Simulation summary

Q: What does vdW-DF3-opt2 give for BaCu₂O₂ (space group I4₁/amd)?
A: The calculated band gap is 1.44 eV.

Q: What does HSE give for LuCoGa₅ (space group P4/mmm)?
A: The density of states within about 0.2 eV of the Fermi level is 0.208 states/eV per atom.

Q: What does r2SCAN+SOC give for Sr2RuCuZn6 (space group C2/m) (remark: doubtful: it includes the strain energy of another functional's geometry)?
A: The energy of formation is -0.18 eV per atom.

Q: What does GGA-PBEsol give for Cu₂AlGaSe₄ (space group I4̄)?
A: The volume is 21.4 Å³ per atom.

Q: What does optB88-vdW give for Cs2PoI6 (space group Fm-3m)?
A: The calculated band gap is 1.48 eV.

Task: estimate the r²SCAN result for Al₅As₄P (space group I4̄).
Answer: volume 22.4 Å³ per atom

Q: What does GGA-PBEsol give for MgSiAsP (space group Cc) (P1 configuration, 67% heteroatomic pairs)?
A: The volume is 22.0 Å³ per atom.

Task: estimate the HSE06+BSE result for CF₅NS₂ (space group P1̄) (+1% (100) biaxial strain).
Answer: binding energy of the lowest direct exciton 3.655 eV